Formula; Symmetry; Case; experimental value; Functional; Remark; Work function Φ [eV]
BaPt₄B₄(001) slab; I4/m, tetragonal; 7.0 Å film; -; rev-vdW-DF2; doubtful: the cells may differ in a second way, such as a distortion that only some of them made, so their differences needn't come from the stated change; 4.0
PdZrAs₂(100) slab; P4/nmm, tetragonal; 13.5 Å film; -; r2SCAN+SOC; -; 4.5
Ca₂AlF₈; -; thin (100)-oriented layer, about 13 Å thick (on the ordered crystal's own axes), with Sr for the outermost Ca; -; HISS; -; 8.7
Mg3Y2; P4/mmm; (110) surface, 5.3 Å film; -; r2SCAN+D3(BJ)-ATM; -; 3.6
Nb₂W₂Mo(110) slab; Fmm2, orthorhombic; 6.5 Å film; -; HSE06; -; 3.9
Hf₃TiS₃Se₅; -; N replacing Se (NSe) (site 1 of 5) in a sheet, 1 in 15; -; PBEsol; doubtful; 5.9
Fe3Ni4Ga; I4/mmm; (100) surface, 3.5 Å film; -; PBEsol; -; 4.7
BaNi2SnSb; P4/nmm; (100) surface, 6.8 Å film; -; PBEsol; -; 3.5
NiAl₅(110) slab; P4/mmm, tetragonal; 5.9 Å film; -; HSE06; -; 4.5
Ti2AlC; R3m; (11-20) surface, 4.5 Å film; -; LDA; -; 3.7
V2Al3; P4132; (001) surface, 11.6 Å film; -; r²SCAN; -; 4.2
InSn₂Te₃(112̄0) slab; P3̄m1, trigonal; 6.6 Å film; -; PBEsol; -; 4.4
Rh(0001) slab; R3̄m, rhombohedral; 19.6 Å film; Rh (Fm-3m): work function = 4.98 eV (thermionic emission); rVV10; -; 5.4
SrNiGe₂(100) slab; Cmmm, orthorhombic; 4.1 Å film; -; HSEsol; doubtful: the cells may differ in a second way, such as a distortion that only some of them made, so their differences needn't come from the stated change; 3.3
Nb₂IrCo₃(101̄0) slab; P6₃/mmc, hexagonal; 4.1 Å film; -; r2SCAN+rVV10; -; 4.1
Heusler Ni₂CuSb(110) slab; -; 10.4 Å film; -; r²SCAN; -; 4.7
Ba₃Ca(110) slab; P4/mmm, tetragonal; 10.1 Å film; -; PBEsol; -; 2.5
TiMnIrSn(110) slab; F4̄3m, cubic; 8.7 Å film; -; HSE06; doubtful; 4.4
LiTaIrAl(110) slab; F4̄3m, cubic; 15.1 Å film; -; r²SCAN; -; 3.7
TaTe2; R3m; sheet, 3 layers; -; r2SCAN+rVV10; -; 5.1
SrSnS₂F(100) slab; P4/nmm, tetragonal; 5.8 Å film; -; SCAN+rVV10; -; 5.0
MgScS2; R-3m; (11-20) surface, 9.0 Å film; -; PBEsol; -; 3.1
Zr2AuAl2; P4/mbm; (100) surface, 16.4 Å film; -; PBEsol; -; 3.8
La2PtPd2; Immm; (001) surface, 8.0 Å film; -; PBEsol; -; 2.3